aqueous cleavage of the B-N bond of B(OH)2-NHBH2 (a cluster model of boron nitride) by H3PO4, 3 further explicit waters, etchant at 1 mol/L, associative path by r²SCAN-D4/SMD//B3LYP-D4 (remark: this method missed its lab check) -> activation free energy at 25 °C (largest rise from the reactants or any earlier minimum) 74.2 kJ/mol, log10 of the Eyring rate constant per bond (s⁻¹) at 25 °C and 1 M etchant -0.2
CF$_{2}$ adsorption on clean Ia-3 Y$_{2}$O$_{3}$(111), coverage 0.52 per nm², reacted: split into CO (with O from the surface, on Y) and 2 × F (on Y), 2 C-F bonds opened by ωB97M-V//r²SCAN+rVV10 (remark: not checked against measurements; other products may be lower) -> reactive adsorption energy relative to the gas-phase molecule (negative = exothermic) -6.05 eV
elementary step CH$_{3}$CHCH$_{2}$* + * → CH$_{3}$CCH$_{2}$* + H* on RuAl(100) with Al termination by harmonic transition-state theory on optB88-vdW//rev-vdW-DF2 (remark: the same calculation in rev-vdW-DF2 missed its lab check on barriers) -> log10(k$_{1}$/s⁻¹), forward step, T = 200 °C 2.0, log10(k$_{1}$/s⁻¹), forward step, T = 300 °C 3.8, log10(k$_{1}$/s⁻¹), forward step, T = 400 °C 5.2, log10 k$_{b}$ (s⁻¹ per site, unit coverages) at 300 °C 5.8, log10 of the reaction probability per gas-surface collision at 300 °C -5.2
gaseous GaMe2(OEt), name: ethoxodimethylgallium by ωB97M-V without VV10//ωB97X-D3(BJ) (remark: not checked against measurements) -> isotropic static electronic polarizability 12.5 Å³
TiN(111), with a full layer of NH in the places of the next N, reaction N-H* + SiMe3(NMe2) → N-SiMe3* + HNMe2 (SiMe3(NMe2) = (dimethylamino)trimethylsilane), 0.93 nm² cell, gas at 10 Pa by transition-state theory on rev-vdW-DF2//r²SCAN+rVV10 (remark: this method missed its lab check on sticking probabilities) -> log10 of the net rate per site in s⁻¹ at 150 °C, ignoring competing reactions -28.8, log10 of the net rate per site in s⁻¹ at 250 °C, ignoring competing reactions -24.1, log10 of the net rate per site in s⁻¹ at 350 °C, ignoring competing reactions -20.9, log10 of the net rate per site in s⁻¹ at 450 °C, ignoring competing reactions -18.6
amorphous gallium zinc oxide with an atomic Ga:Zn ratio of 1:2, O vacancy (charge +1; the missing O was bonded to 2 Ga and 2 Zn; nearest metals Zn at 1.7 Å, Ga at 1.8 Å, Ga at 2.2 Å, Zn at 2.9 Å and Ga at 3.6 Å) by r2SCAN meta-GGA (remark: not checked against measurements; a learned potential made the glass; this form is never the stable one in HSE06) -> standard deviation of the full EPR spectrum due to In, Ga and H hyperfine splittings 43.1 mT, overall ESR hyperfine broadening from In, Ga and H nuclei (standard deviation σ, single dominant nucleus excluded) 1.8 mT, effective fraction of the ~160-atom cell over which the spin is delocalised (participation ratio) 0.058
dissociation of adsorbed CH$_{2}$N into adsorbed CH$_{2}$ and N on Mo(321) by RPBE//rev-vdW-DF2 -> activation energy from the adsorbed reactant 0.68 eV
pristine Co(0001), reaction aniline → C6H6N* + H* (by C-H scission), 0.84 nm² cell, gas at 10 Pa by transition-state theory on optB88-vdW//r²SCAN+rVV10 (remark: r2SCAN+rVV10 missed its lab check on sticking probabilities; with estimated vibrations) -> log10 of the rate constant from the adsorbed state in s⁻¹ at 250 °C 5.1
the reaction Ta(N(CH3)2)* + H* → Ta* + HN(CH3)2* on N-terminated ε-TaN(10-11) by harmonic transition-state theory on optB88-vdW//rev-vdW-DF2 (remark: the same calculation in rev-vdW-DF2 missed its lab check on barriers; the saddle is only one stage's, and another may be higher; DFT didn't follow the whole path) -> log10 of the forward rate constant in s⁻¹ at 200 °C, per site at unit coverages -14.0, log10 of the forward rate constant in s⁻¹ at 300 °C, per site at unit coverages -9.5, log10 of the forward rate constant in s⁻¹ at 400 °C, per site at unit coverages -6.3, log10 k$_{b}$ (s⁻¹ per site, unit coverages) at 300 °C 3.4
β-Ga$_{2}$O$_{3}$ [#12], Ti on the Ga site, on the 4i site with 6 O neighbours at a mean 2.00 Å by HSE06 hybrid DFT (remark: a further charge may be stable; this method missed its lab check) -> maximum stable charge state, q$_{max}$ 1 e, lowest stable charge state 0.00 e
a-SiO$_{2}$ with a surface OH coverage of 4.1 per nm², reaction O-[C3H9Si]* + WF6 → O-WF5* + [C3H9Si]F at a full inhibitor layer of (dimethylamino)trimethylsilane (bound by SiMe3(NMe2) + H* → SiC3H9* + C2H7N; 2.8 per nm²), less one molecule per cell,, 1.45 nm² cell by HSE06-D3(BJ)//r²SCAN+rVV10 (remark: not checked against measurements; one patch of a glass that a learned potential made; the slab has a lower form) -> transition-state level, with the zero of energy at the separated reactants 1.69 eV, activation energy from the adsorbed state 2.16 eV, energy of the adsorbed products relative to the separated reactants -0.67 eV, energy of the separated products relative to the separated reactants -0.14 eV
elementary step SiH$_{3}$Cl* + * → SiH$_{2}$Cl* + H* on NiSi$_{2}$(111) with Si termination by harmonic transition-state theory on RPBE//rev-vdW-DF2 (remark: the reactant is unbound in this method, so this means little) -> log10(k$_{1}$/s⁻¹), forward step, T = 200 °C 5.8, log10(k$_{1}$/s⁻¹), forward step, T = 300 °C 6.8, log10(k$_{1}$/s⁻¹), forward step, T = 400 °C 7.5
gaseous Al(iPr)3⁺, doublet, cation of: triisopropylaluminium by ωB97X-D3(BJ) -> net Hirshfeld charge on the Al atom 0.62 e, least positive Hirshfeld charge on one isopropyl ligand -0.01 e, most positive Hirshfeld charge on one isopropyl ligand 0.40 e, Hirshfeld spin density on Al 0.12, lowest Hirshfeld spin population on one isopropyl ligand 0.07, highest Hirshfeld spin population on one isopropyl ligand 0.76
InP, indium–phosphorus divacancy, charge +1, spin 1/2, about Cs symmetry, nucleus: P with 4 In at 2.55 to 2.57 Å, 4.07 Å from the atom with the most spin by r²SCAN on HSE06 geometries -> Voronoi spin population of the atom 0.043 electrons
CaNi$_{12}$B$_{6}$ [#166], r2SCAN structure by r²SCAN + Boltzmann transport with a constant relaxation time (remark: this method missed its lab check on Hall coefficients for a constant mean free path) -> ordinary R$_{H}$ (B ∥ a, B → 0, 295 K) -0.693 ×10⁻¹⁰ m³/C, low-field ordinary Hall coefficient R$_{H}$ at 295 K for B ∥ c 0.432 ×10⁻¹⁰ m³/C, directional mean of the ordinary Hall coefficient for ω$_{cτ}$ ≪ 1 at 295 K (R$_{H}$ < 0 for electrons) -0.318 ×10⁻¹⁰ m³/C
tetragonal (P42/nmc) Hf$_{0.5}$Zr$_{0.5}$O$_{2}$ doped with 6.25 at.% Si (cation basis), clamped to the polar phase's (001) plane at -3% biaxial strain, in its own lowest orientation, one quasi-random Hf15Zr15Si2O64 cell by r²SCAN+rVV10 (remark: the tetragonal cell is distorted, and is tetragonal only on average) -> Si effective coordination number 4.0, mean bond length of silicon atoms 1.660 Å, Hf effective coordination number 6.2, mean bond length of hafnium atoms 2.102 Å, Zr effective coordination number 6.6, mean bond length of zirconium atoms 2.133 Å
gas-phase dissociation SiMe3Br → SiMe3 + Br by B2GP-PLYP-D3(BJ)//ωB97X-D3(BJ) (remark: not checked against measurements) -> bond cleavage energy at 0 K 4.29 eV
AlN, As on the Al site, in its lowest form at each charge by HSE06 hybrid DFT (remark: not checked against measurements) -> V$_{rel}$ (q = +2, E$_{F}$ = VBM) 0.7 Å³, relaxation volume ΔV$_{rel}$ of the +2 charge state, Fermi energy at the conduction band edge 14.7 Å³, formation energy shift per percent of tensile biaxial (001) strain, q = +2, at E$_{F}$ = E$_{V}$ 196 meV/%, first derivative of the defect formation energy with respect to tensile strain, [100] uniaxial stress, q = +2, Fermi level pinned at the top of the valence band 70 meV/%
monoclinic (P21/c) Hf0.5Zr0.5O2 with Sc on 6.25% of the cation sites and compensating vacancies on 1.56% of the O sites, clamped to the polar phase's (001) plane at +3% biaxial strain, in its own lowest orientation, one quasi-random Hf15Zr15Sc2O63 cell by r²SCAN+rVV10 -> Sc effective coordination number 6.1, mean bond length of scandium atoms 2.135 Å, Hf effective coordination number 6.6, mean bond length of hafnium atoms 2.129 Å, Zr effective coordination number 6.6, mean bond length of zirconium atoms 2.142 Å
amorphous In-Ga-Zn-O (In:Ga:Zn = 1:1:4), O atom (neighbours Ga at 1.93 Å (which has 3 O), Ga at 1.93 Å (4 O), Zn at 2.00 Å (5 O), Zn at 2.12 Å (4 O); 2.09 Å from the defect) at an O vacancy (charge +1; the missing O was bonded to 2 Ga and 1 Zn; nearest metals Ga at 1.6 Å, Zn at 1.8 Å, Ga at 2.0 Å, Ga at 3.3 Å and Ga at 3.4 Å) by LAK on r²SCAN geometries (remark: not checked against measurements; a learned potential made the glass; it may ionize in a larger cell; this form is never the stable one in HSE06) -> Fermi contact coupling A$_{iso}$ of ¹⁷O -71.6 MHz, principal ¹⁷O hyperfine coupling constant of smallest magnitude -65.1 MHz, ¹⁷O hyperfine coupling A$_{yy}$ (intermediate-magnitude principal value) -65.2 MHz, principal ¹⁷O HFCC (largest in magnitude) -84.6 MHz
MgAl$_{2}$ [#141], (101) top surface, current along [010], single crystal with fully diffuse surfaces by r²SCAN + a Boltzmann size-effect model (remark: not checked against measurements; its bulk resistivity comes from a calculation that missed its lab check) -> resistivity of a 5 nm wide square wire at 295 K 18.8 μΩ·cm, resistivity of a 10 nm wide square wire at 295 K 12.1 μΩ·cm, resistivity of a 20 nm wide square wire at 295 K 8.64 μΩ·cm
unsupported (-111) nanosheet comprising 3 cationic layers of m-HfO$_{2}$ (P21/c), bare by r²SCAN+rVV10 (remark: not checked against measurements) -> diagonal component of the surface stress tensor along the 6.69 Å cell edge (tension positive) 3.94 N/m, tension-positive surface stress at right angles to the cell's 6.69 Å side 2.40 N/m, abs. shear surface stress (along the 6.69 Å cell axis) 0.09 N/m
gaseous HfCl3(NSi2H6), name: trichloro(disilylamido)hafnium by binary-encounter-Bethe (BEB) theory on Hartree-Fock orbitals with an ωB97M-V threshold (remark: not checked against measurements; Hartree-Fock's electronic state may differ from DFT's) -> total electron ionization cross section at 100 eV 20.8 Å², total electron ionization cross section at 200 eV 16.1 Å², total electron ionization cross section at 500 eV 9.29 Å², total electron ionization cross section at 1000 eV 5.58 Å²
normal O site near the interface of an amorphous HfO$_{2}$ film on amorphous InGaZnO$_{4}$, 1.8 Å into the amorphous HfO2 from interface 1, total charge +1, reaction: O-H → H on another O, sought towards the channel's middle by r2SCAN meta-GGA (remark: one path at one site in one model; not checked against measurements) -> forward energy barrier 0.28 eV, E$_{a}$,rev 0.53 eV, total-energy change from initial to final state -0.25 eV